rev-vdW-DF2 gives Al3B5N8 (Pmm2) (under 2 GPa) (remark: doubtful) a hole mass (harmonic mean over directions) of 1.227 m_e. DFT-PBEsol predicts that IrMnB2P2 (P1) has a longest distance from Ir to its first shell of neighbours of 2.186 Å. PET-OMat-S (machine-learned potential) gives AlHfCSi (R3m) an elastic constant C44 of 21.71 GPa, a Poisson's ratio (Hill average) of 0.344, a longitudinal speed of sound in a polycrystal of 5.440 km/s, a transverse speed of sound in a polycrystal of 2.651 km/s and an elastic Debye temperature of 363.7 K. DFT (r2SCAN) gives rock salt YSe (Fm-3m) (+2.4% biaxial strain in (001), no Poisson relaxation) (remark: without LO-TO splitting) a highest zone-center phonon frequency of 208 cm-1. DFT-PBEsol gives InNi2Zr2 (P4/mbm) a formation energy of -0.55 eV/atom. DFT (r2SCAN) predicts that Hg6SSe5 (R3) has a density of 7.792 g/cm³, a mean distance to the nearest neighbour of 2.625 Å, a lattice constant a of 7.516 Å, a lattice constant c of 21.30 Å and a mean distance from the Hg site to its 4 nearest neighbours of 2.661 Å. DFT-PBEsol gives LaCs3I3Br3 (R3m) (under 1 GPa) a computed band gap of 3.70 eV. DFT-PBEsol gives Al2LuYO6 (P-3m1) a hole mass (harmonic mean over directions) of 1.270 m_e.